Computed values

With DFT-PBEsol, we obtain for Ra2Mg4Se5S in C2 a calculated band gap Eg of 1.70 eV.
Calculations on Sc2Au2CuZnAl2 in P-4m2 with PET-MAD-S 1.6 (machine-learned potential) yield a formation energy from the elements of -0.57 eV/atom.
Calculations on In2Al3P4Sb in R3m (+2% biaxial strain in the (11-20) plane) with DFT-r2SCAN yield a calculated band gap Eg of 0.62 eV.
With DFT-r2SCAN, we obtain for CuIn in P63/mmc (uniaxial [1-100] strain of +3%, laterally clamped) a minimum optical phonon frequency ω_min at the Γ point (imaginary modes negative) of 94.35 cm-1.
Calculations on BaSrGa2Si2 in Pmm2 with WC yield an electronic density of states near the Fermi level (within about 0.4 eV) of 0.425 states/eV per atom.
Calculations on YScCSe in P63mc with DFT-PBEsol yield an elastic stiffness c33 of 231.1 GPa, an elastic stiffness c44 of 82.47 GPa, a Hill-averaged Poisson ratio of 0.226, a longitudinal sound velocity vl (polycrystalline) of 6.386 km s⁻¹, a polycrystalline transverse sound velocity of 3.798 km s⁻¹ and a ΘD (elastic) of 480.0 K.
Calculations on Sn2PtSe6 in P-31m with DFT (LDA) yield an elastic stiffness c13 of 22.50 GPa, an elastic stiffness c33 of 26.80 GPa, an elastic stiffness c44 of 9.23 GPa and a Hill-averaged Poisson ratio of 0.276.
Calculations on Pb2CdS3 in Immm with DFT-HSE06 yield a calculated lowest direct bandgap of 1.772 eV.